Simulation summary

A (100) slab of Zr2CN (space group P4/nmm, tetragonal) (9.8 Å film) was studied in DFT (LDA), where its mean density of states in a window of roughly ±0.2 eV centred on EF equals 0.395 states/eV per atom.
Within RPBE, a (010) slab of magnesium zinc oxide (MgZn3O4) (space group Cm, monoclinic) (6.5 Å film) (remark: doubtful: it includes the strain energy of another functional's geometry) is found to have an E_surf of 1.12 J m-2.
Within PW91, CdHgSeTe (space group R3m) is found to have an E_form of -0.40 eV per atom.
A (001) slab of yttrium scandium nitride (YSc2N3) (space group Cmcm, orthorhombic) (7.0 Å film) was studied in r2SCAN+D3(BJ)-ATM, where its calculated smallest direct gap equals 0.691 eV.
Within DFT-PBE, a (101) slab of iridium zinc boride (Ir2ZnB2) (space group I4/mmm, tetragonal) (5.8 Å film) is found to have an average nearest-neighbour interatomic distance of 2.170 Å, an extent of the slab's atomic coordinates along the surface normal of 5.139 Å and a separation of the closest pair of atoms of 2.037 Å.
When SiO2 (quartz, P3121) is measured, the mean surface energy is 0.78 J/m² (powder). A (0001) slab of low quartz (SiO2) (12.7 Å film) was studied in DFT-r2SCAN (remark: doubtful: it includes the strain energy of another functional's geometry), where its E_surf equals 2.58 J m-2.
Within DFT-PBE, the (110) surface of Ru2IrAg (space group Pmmm) (6.7 Å film) is found to have an electron work function of 4.95 eV.
Within MACE-MPA-0 (machine-learned potential), neutral Ge on the Si site (Ge_Si) (site 4 of 5) in Ti4GeSi7 (space group C2, monoclinic) (24-atom cell, from the pure elements) is found to have a formation energy of 0.37 eV.